Pb3Sn2SSe4 (space group R3m), -1.5% biaxial strain in the (0001) plane
functional: r²SCAN
energy relative to the unstrained structure: 3.223 meV atom⁻¹
avg. in-plane stress (+ = tension): -1.208 GPa

SrAg<sub>3</sub>Al<sub>2</sub> (space group P6/mmm), uniaxially strained by -3% along [0001]
functional: r²SCAN
remark: doubtful
energy relative to the unstrained structure: 5.519 meV atom⁻¹

W2Co3Ni3 (space group R32), +2.25% biaxial strain in the (0001) plane
functional: MACE-MPA-0 (machine-learned potential)
energy relative to the unstrained structure: 14.12 meV atom⁻¹
avg. in-plane stress (+ = tension): 8.383 GPa

Hg<sub>4</sub>ZnSeTe<sub>4</sub> (space group I-4m2), -2% (001) biaxial strain
functional: PET-OMAD-S (machine-learned potential)
energy relative to the unstrained structure: 3.030 meV atom⁻¹
avg. in-plane stress (+ = tension): -0.771 GPa

BeCu<sub>4</sub>S<sub>5</sub> (space group R3m), -0.5% (11-20) biaxial strain
functional: MACE-MPA-0 (machine-learned potential)
energy relative to the unstrained structure: 0.336 meV atom⁻¹
avg. in-plane stress (+ = tension): -0.625 GPa

Y4Rh3Pt (space group P4/mmm), +3% biaxial strain in the (110) plane
functional: PBEsol
remark: doubtful
energy relative to the unstrained structure: 17.43 meV atom⁻¹

Ti<sub>3</sub>W<sub>3</sub>Al<sub>2</sub>C<sub>4</sub> (space group P3m1), uniaxially strained by +0.8% along [0001]
functional: MACE-MPA-0 (machine-learned potential)
energy relative to the unstrained structure: 0.876 meV atom⁻¹
tension-positive uniaxial stress: 2.873 GPa

CrPt7 (space group I4/mmm), -1.5% uniaxial strain along [001]
functional: PBEsol
remark: doubtful
energy relative to the unstrained structure: 2.247 meV atom⁻¹

Ag<sub>7</sub>Al (space group Fmmm), [010], [100] shear strain component = +4.5%
functional: EAM (force field)
energy relative to the unstrained structure: 4.843 meV atom⁻¹
σ<sub>shear</sub>: 2.033 GPa

RbZnAuTe2 (space group Cmme), -2.4% biaxial strain in the (010) plane
functional: PBEsol
energy relative to the unstrained structure: 3.918 meV atom⁻¹
avg. in-plane stress (+ = tension): -0.807 GPa

Sr2CdGeN (space group P21/m), -3% biaxial strain in the (001) plane, other dimensions held
functional: r²SCAN
remark: doubtful
energy relative to the unstrained structure: 18.46 meV atom⁻¹

PdNi3GeSi3 (space group R3), -1% uniaxial strain along [11-20]
functional: SevenNet-0 (machine-learned potential)
energy relative to the unstrained structure: 0.242 meV atom⁻¹
tension-positive uniaxial stress: -0.627 GPa

Cd2Hg2Zn4SeS7 (space group Pm), +1.5% shear strain between [010] and [001]
functional: PET-OMAD-S (machine-learned potential)
energy relative to the unstrained structure: 0.304 meV atom⁻¹
σ<sub>shear</sub>: 0.270 GPa

HfTiSiGe (space group P2<sub>1</sub>/m), +1.6% (001) biaxial strain
functional: CHGNet 0.3.0 (machine-learned potential)
energy relative to the unstrained structure: 3.026 meV atom⁻¹
avg. in-plane stress (+ = tension): 1.769 GPa

Mn<sub>4</sub>Ni<sub>5</sub> (space group I4/mmm), -3% (001) biaxial strain
functional: CHGNet 0.3.0 (machine-learned potential)
remark: not the ground state
energy relative to the unstrained structure: 8.647 meV atom⁻¹
avg. in-plane stress (+ = tension): -4.206 GPa

HfSn<sub>4</sub>S<sub>4</sub>Se<sub>6</sub> (space group P3m1), under biaxial strain of +2% in the (0001) plane, other dimensions fixed
functional: LDA
energy relative to the unstrained structure: 7.843 meV atom⁻¹
avg. in-plane stress (+ = tension): 2.841 GPa

BaSiO<sub>3</sub> (space group P2<sub>1</sub>2<sub>1</sub>2<sub>1</sub>), +2.4% (001) biaxial strain
functional: PBEsol
remark: doubtful: two programs disagree under PBEsol
energy relative to the unstrained structure: 6.638 meV atom⁻¹

V<sub>11</sub>Mo (space group Immm), uniaxially strained by +0.75% along [010]
functional: SevenNet-l3i5 (machine-learned potential)
energy relative to the unstrained structure: 0.367 meV atom⁻¹
tension-positive uniaxial stress: 1.141 GPa

Zr<sub>3</sub>GeO<sub>8</sub> (space group I-42m), uniaxially strained by +0.8% along [001]
functional: rigid-ion Morse (force field)
energy relative to the unstrained structure: 0.893 meV atom⁻¹
tension-positive uniaxial stress: 3.189 GPa

Mg<sub>3</sub>Pd<sub>4</sub>Ga<sub>2</sub> (space group P-3m1), -1.2% (0001) biaxial strain
functional: MACE-MPA-0 (machine-learned potential)
energy relative to the unstrained structure: 3.158 meV atom⁻¹
avg. in-plane stress (+ = tension): -2.716 GPa

W<sub>3</sub>Au (space group Pm-3n), under uniaxial strain of +1.6% in the [111] direction, other dimensions fixed
functional: PBEsol
energy relative to the unstrained structure: 4.185 meV atom⁻¹
tension-positive uniaxial stress: 5.297 GPa

Pt6AgAu (space group P4/mmm), +1.5% biaxial strain in the (001) plane
functional: r²SCAN
remark: doubtful
energy relative to the unstrained structure: 4.043 meV atom⁻¹

wurtzite AlN (space group P63mc), +1.5% shear strain between [1-100] and [11-20]
functional: PET-OMAD-S (machine-learned potential)
energy relative to the unstrained structure: 0.895 meV atom⁻¹
σ<sub>shear</sub>: 1.804 GPa

HgZn<sub>3</sub>S<sub>3</sub>Te (space group R3m), +1.6% (0001) biaxial strain
functional: PET-MAD-S 1.6 (machine-learned potential)
energy relative to the unstrained structure: 3.574 meV atom⁻¹
avg. in-plane stress (+ = tension): 1.542 GPa

Ti<sub>6</sub>ZnSn (space group P4/mmm), uniaxially strained by -3% along [001]
functional: MACE-MPA-0 (machine-learned potential)
energy relative to the unstrained structure: 1.775 meV atom⁻¹
tension-positive uniaxial stress: -1.046 GPa

CdHg<sub>4</sub>Se<sub>3</sub>STe (space group C222<sub>1</sub>), +1% (010) biaxial strain
functional: HSE06
energy relative to the unstrained structure: 0.811 meV atom⁻¹
avg. in-plane stress (+ = tension): 0.438 GPa

PdNiGe<sub>2</sub> (space group P2<sub>1</sub>/m), uniaxially strained by -3.6% along [001]
functional: PET-MAD-S 1.6 (machine-learned potential)
energy relative to the unstrained structure: 6.569 meV atom⁻¹
tension-positive uniaxial stress: -3.746 GPa

Co<sub>5</sub>CuTi<sub>6</sub> (space group Cmmm), +2% (100) biaxial strain
functional: r²SCAN
remark: doubtful
energy relative to the unstrained structure: 9.430 meV atom⁻¹
avg. in-plane stress (+ = tension): 5.359 GPa

FeIr3 (space group Pm-3m), +2.25% biaxial strain in the (111) plane, other dimensions held
functional: MACE-MPA-0 (machine-learned potential)
energy relative to the unstrained structure: 30.16 meV atom⁻¹
avg. in-plane stress (+ = tension): 14.25 GPa

CdSn<sub>4</sub>Se<sub>5</sub> (space group I4/m), +0.75% (001) biaxial strain
functional: PET-OMAD-S (machine-learned potential)
energy relative to the unstrained structure: 1.226 meV atom⁻¹
avg. in-plane stress (+ = tension): 1.018 GPa

HgGaCl<sub>4</sub> (space group P-1), under uniaxial strain of +2.4% in the [100] direction, other dimensions fixed
functional: r2SCAN+D3(BJ)
energy relative to the unstrained structure: 0.561 meV atom⁻¹
tension-positive uniaxial stress: 0.475 GPa

N-Nb<sub>2</sub>O<sub>5</sub> (space group C2/m), -2% (001) biaxial strain
functional: r²SCAN
energy relative to the unstrained structure: 14.16 meV atom⁻¹
avg. in-plane stress (+ = tension): -7.993 GPa